Calculated properties

According to DFT (r2SCAN), Mg₂WMoN₄ in P-6m2 has a m_e* (DOS) of 2.3 m0, a CB effective density of states at 300 K of 8.5e+19 cm⁻³, an energy difference between the first and second conduction bands of 0.63 eV, an effective mass of holes of 0.42 m0, a hole DOS mass m_dh of 0.48 m0 and a 300 K effective density of valence-band states N_V of 8.3e+18 cm⁻³.
According to r²SCAN+U, Ba₃MnMo₂O₉ in C2 has a m_e* (DOS) of 1.9 m0, a CB effective density of states at 300 K of 6.6e+19 cm⁻³, a separation between the lowest conduction band and the next one of the same spin of 0.65 eV, a ΔE from CBM to opposite-spin CBM of 0.76 eV, an effective mass of holes of 2.7 m0 and a hole DOS mass m_dh of 4.0 m0.
According to r²SCAN+U, V2O2(AsO4) in P212121 has a m_e* (DOS) of 5.9 m0, a CB effective density of states at 300 K of 3.6e+20 cm⁻³, a separation between the lowest conduction band and the next one of the same spin of 0.00 eV, a ΔE from CBM to opposite-spin CBM of 1.20 eV, an effective mass of holes of 7.2 m0 and a hole DOS mass m_dh of 5.7 m0.
According to DFT (r2SCAN), NaSnVO₅ in C2/c has a m_e* (DOS) of 1.3 m0, a CB effective density of states at 300 K of 3.6e+19 cm⁻³, an energy difference between the first and second conduction bands of 0.75 eV, an effective mass of holes of 6.4 m0, a hole DOS mass m_dh of 7.5 m0 and a 300 K effective density of valence-band states N_V of 5.1e+20 cm⁻³.
At the DFT (r2SCAN) level, K2CdZnF6 in Fm-3m shows a m_e* (DOS) of 0.47 m0, a CB effective density of states at 300 K of 8.2e+18 cm⁻³, an energy difference between the first and second conduction bands of 4.48 eV, an effective mass of holes of 1.2 m0, a hole DOS mass m_dh of 7.8 m0 and a 300 K effective density of valence-band states N_V of 5.4e+20 cm⁻³.
At the DFT (r2SCAN) level, CaMg₁₄ZnO₁₆ in P4/mmm shows a m_e* (DOS) of 0.38 m0, a CB effective density of states at 300 K of 5.8e+18 cm⁻³, an energy difference between the first and second conduction bands of 2.24 eV, an effective mass of holes of 2.0 m0, a hole DOS mass m_dh of 4.3 m0 and a 300 K effective density of valence-band states N_V of 2.2e+20 cm⁻³.
According to DFT (r2SCAN), Sr3O(CO4) in I4/mcm has a m_e* (DOS) of 7.5 m0, a CB effective density of states at 300 K of 5.2e+20 cm⁻³, an energy difference between the first and second conduction bands of 0.00 eV, an effective mass of holes of 1.2 m0, a hole DOS mass m_dh of 1.6 m0 and a 300 K effective density of valence-band states N_V of 5.2e+19 cm⁻³.
According to r²SCAN+U, Mo₂(PO₄)(P₂O₇) in C2 has a m_e* (DOS) of 13 m0, a CB effective density of states at 300 K of 1.2e+21 cm⁻³, a separation between the lowest conduction band and the next one of the same spin of 0.09 eV, an effective mass of holes of 44 m0, a hole DOS mass m_dh of 14 m0 and a 300 K effective density of valence-band states N_V of 1.3e+21 cm⁻³.
At the DFT (r2SCAN) level, KLi₂TlF₆ in R3 shows a m_e* (DOS) of 0.80 m0, a CB effective density of states at 300 K of 1.8e+19 cm⁻³, an effective mass of holes of 14 m0, a hole DOS mass m_dh of 16 m0, a 300 K effective density of valence-band states N_V of 1.6e+21 cm⁻³ and a splitting of the top two valence bands of 0.00 eV.
According to DFT (r2SCAN), Ca₁₀(AsO₄)₆Se in P-3 has a m_e* (DOS) of 0.46 m0, a CB effective density of states at 300 K of 7.8e+18 cm⁻³, an energy difference between the first and second conduction bands of 1.32 eV, an effective mass of holes of 19 m0, a hole DOS mass m_dh of 16 m0 and a 300 K effective density of valence-band states N_V of 1.6e+21 cm⁻³.
At the DFT (r2SCAN) level, Na₂CaGe₆O₁₄ in C2 shows a m_e* (DOS) of 0.39 m0, a CB effective density of states at 300 K of 6.1e+18 cm⁻³, an energy difference between the first and second conduction bands of 2.65 eV, an effective mass of holes of 5.8 m0, a hole DOS mass m_dh of 7.2 m0 and a 300 K effective density of valence-band states N_V of 4.9e+20 cm⁻³.
At the r²SCAN+U level, Mg₃Ni₃MnO₈ in R-3m shows a m_e* (DOS) of 1.4 m0, a CB effective density of states at 300 K of 4.1e+19 cm⁻³, a separation between the lowest conduction band and the next one of the same spin of 0.72 eV, a ΔE from CBM to opposite-spin CBM of 0.96 eV, an effective mass of holes of 2.9 m0 and a hole DOS mass m_dh of 3.9 m0.
According to r²SCAN+rVV10, C4H10ClF2N in P21/c has a m_e* (DOS) of 1.0 m0, a CB effective density of states at 300 K of 2.6e+19 cm⁻³, an energy difference between the first and second conduction bands of 0.27 eV, an effective mass of holes of 19 m0, a hole DOS mass m_dh of 21 m0 and a 300 K effective density of valence-band states N_V of 2.5e+21 cm⁻³.
At the DFT (r2SCAN) level, SrPd₂S₄ in P2₁/m shows a m_e* (DOS) of 0.78 m0, a CB effective density of states at 300 K of 1.7e+19 cm⁻³, an energy difference between the first and second conduction bands of 0.96 eV, an effective mass of holes of 1.7 m0, a hole DOS mass m_dh of 5.0 m0 and a 300 K effective density of valence-band states N_V of 2.8e+20 cm⁻³.
At the r²SCAN+rVV10 level, RbCl₄F in C2/c shows a m_e* (DOS) of 2.1 m0, a CB effective density of states at 300 K of 7.7e+19 cm⁻³, an energy difference between the first and second conduction bands of 0.29 eV, an effective mass of holes of 5.1 m0, a hole DOS mass m_dh of 13 m0 and a 300 K effective density of valence-band states N_V of 1.2e+21 cm⁻³.
At the r²SCAN+U level, Li5TiCl8 in Cmmm shows a m_e* (DOS) of 14 m0, a CB effective density of states at 300 K of 1.3e+21 cm⁻³, a separation between the lowest conduction band and the next one of the same spin of 0.00 eV, a hole DOS mass m_dh of 19 m0, a 300 K effective density of valence-band states N_V of 2.1e+21 cm⁻³ and an energy separation to the next valence band of the same spin of 1.57 eV.
At the r²SCAN+U level, FeScO₃ in Pnma shows a m_e* (DOS) of 3.0 m0, a CB effective density of states at 300 K of 1.3e+20 cm⁻³, a separation between the lowest conduction band and the next one of the same spin of 0.05 eV, an effective mass of holes of 1.7 m0, a hole DOS mass m_dh of 4.4 m0 and a 300 K effective density of valence-band states N_V of 2.3e+20 cm⁻³.
At the r²SCAN+rVV10 level, NaLaS₂ in R-3m shows a m_e* (DOS) of 1.6 m0, a CB effective density of states at 300 K of 4.9e+19 cm⁻³, an energy difference between the first and second conduction bands of 1.18 eV, an effective mass of holes of 1.7 m0, a hole DOS mass m_dh of 5.6 m0 and a 300 K effective density of valence-band states N_V of 3.4e+20 cm⁻³.
According to DFT (r2SCAN), hexagonal WSi₂ in P6₂22 has a m_e* (DOS) of 0.79 m0, a CB effective density of states at 300 K of 1.8e+19 cm⁻³, an energy difference between the first and second conduction bands of 0.73 eV, an effective mass of holes of 0.48 m0, a hole DOS mass m_dh of 0.99 m0 and a 300 K effective density of valence-band states N_V of 2.5e+19 cm⁻³.
According to DFT (r2SCAN), ordered Na₀.₅Li₀.₅O in P6₃/mmc has a m_e* (DOS) of 0.66 m0, a CB effective density of states at 300 K of 1.3e+19 cm⁻³, an energy difference between the first and second conduction bands of 2.54 eV, an effective mass of holes of 3.9 m0, a hole DOS mass m_dh of 5.9 m0 and a 300 K effective density of valence-band states N_V of 3.6e+20 cm⁻³.
According to r²SCAN+rVV10, RbSrPS₄ in P2₁/m has a m_e* (DOS) of 0.84 m0, a CB effective density of states at 300 K of 1.9e+19 cm⁻³, an energy difference between the first and second conduction bands of 0.37 eV, an effective mass of holes of 1.4 m0, a hole DOS mass m_dh of 4.4 m0 and a 300 K effective density of valence-band states N_V of 2.3e+20 cm⁻³.
At the r²SCAN+rVV10 level, Cs5AsSe4Cl2 in Amm2 shows a m_e* (DOS) of 2.4 m0, a CB effective density of states at 300 K of 9.6e+19 cm⁻³, an energy difference between the first and second conduction bands of 1.81 eV, an effective mass of holes of 3.7 m0, a hole DOS mass m_dh of 4.2 m0 and a 300 K effective density of valence-band states N_V of 2.1e+20 cm⁻³.
According to r²SCAN+rVV10, Rb₂PdP₂ in Cmcm has a m_e* (DOS) of 3.1 m0, a CB effective density of states at 300 K of 1.4e+20 cm⁻³, an energy difference between the first and second conduction bands of 0.12 eV, an effective mass of holes of 0.86 m0, a hole DOS mass m_dh of 4.3 m0 and a 300 K effective density of valence-band states N_V of 2.2e+20 cm⁻³.
At the r²SCAN+rVV10 level, C₆H₁₂N₂O₄ in P2₁ shows a m_e* (DOS) of 3.8 m0, a CB effective density of states at 300 K of 1.8e+20 cm⁻³, an energy difference between the first and second conduction bands of 0.00 eV, an effective mass of holes of 12 m0, a hole DOS mass m_dh of 13 m0 and a 300 K effective density of valence-band states N_V of 1.2e+21 cm⁻³.
According to r²SCAN+rVV10, CsTlGa₂Br₈ in R-3 has a m_e* (DOS) of 0.54 m0, a CB effective density of states at 300 K of 1e+19 cm⁻³, an energy difference between the first and second conduction bands of 0.60 eV, an effective mass of holes of 2.4 m0, a hole DOS mass m_dh of 6.8 m0 and a 300 K effective density of valence-band states N_V of 4.5e+20 cm⁻³.
At the DFT (r2SCAN) level, SrBi₂Al₂O₇ in R32 shows a m_e* (DOS) of 3.5 m0, a CB effective density of states at 300 K of 1.6e+20 cm⁻³, an energy difference between the first and second conduction bands of 1.14 eV, an effective mass of holes of 13 m0, a hole DOS mass m_dh of 21 m0 and a 300 K effective density of valence-band states N_V of 2.4e+21 cm⁻³.
According to r²SCAN+rVV10, C₁₄H₄O₆ in P2₁/c has a m_e* (DOS) of 3.6 m0, a CB effective density of states at 300 K of 1.7e+20 cm⁻³, an energy difference between the first and second conduction bands of 0.00 eV, an effective mass of holes of 3.3 m0, a hole DOS mass m_dh of 5.5 m0 and a 300 K effective density of valence-band states N_V of 3.3e+20 cm⁻³.
According to DFT (r2SCAN), Ba₆Fe₈S₁₅ in I4/m has a m_e* (DOS) of 3.5 m0, a CB effective density of states at 300 K of 1.7e+20 cm⁻³, a separation between the lowest conduction band and the next one of the same spin of 0.00 eV, an effective mass of holes of 20 m0, a hole DOS mass m_dh of 11 m0 and a 300 K effective density of valence-band states N_V of 8.5e+20 cm⁻³.
At the DFT (r2SCAN) level, Mg₂NbN₃ in C2/m shows a m_e* (DOS) of 0.52 m0, a CB effective density of states at 300 K of 9.4e+18 cm⁻³, an energy difference between the first and second conduction bands of 1.06 eV, an effective mass of holes of 0.79 m0, a hole DOS mass m_dh of 1.3 m0 and a 300 K effective density of valence-band states N_V of 3.9e+19 cm⁻³.
According to DFT (r2SCAN), Ta₂Co₂GaSb in I-42d has a m_e* (DOS) of 2.1 m0, a CB effective density of states at 300 K of 7.7e+19 cm⁻³, an energy difference between the first and second conduction bands of 0.00 eV, an effective mass of holes of 1.0 m0, a hole DOS mass m_dh of 1.8 m0 and a 300 K effective density of valence-band states N_V of 6.1e+19 cm⁻³.
According to r²SCAN+rVV10, InAsSe₃S in P1 has a m_e* (DOS) of 0.71 m0, a CB effective density of states at 300 K of 1.5e+19 cm⁻³, an energy difference between the first and second conduction bands of 1.40 eV, an effective mass of holes of 0.84 m0, a hole DOS mass m_dh of 1.4 m0 and a 300 K effective density of valence-band states N_V of 4.1e+19 cm⁻³.
At the r²SCAN+rVV10 level, K₂S₂ in P6₃/mmc shows a m_e* (DOS) of 0.71 m0, a CB effective density of states at 300 K of 1.5e+19 cm⁻³, an energy difference between the first and second conduction bands of 0.87 eV, an effective mass of holes of 1.7 m0, a hole DOS mass m_dh of 2.6 m0 and a 300 K effective density of valence-band states N_V of 1.1e+20 cm⁻³.